Calculated properties

Task: estimate the LAK on r2SCAN geometries result for an O atom (bonded to 1 In, 1 Ga and 2 Zn; 3.21 Å from the defect) at an O vacancy (charge +2; the missing O was bonded to 2 In, 1 Ga and 1 Zn; nearest metals Ga at 2.2 Å, In at 2.3 Å, In at 2.6 Å, Zn at 3.7 Å and Zn at 3.7 Å) in amorphous InGaZnO4 of low density (5.53 g/cm³) (remark: such values missed their lab check; a learned potential made the glass; includes a lasting rearrangement of the glass).
Answer: C_Q (e²qQ/h) of ¹⁷O -3.54 MHz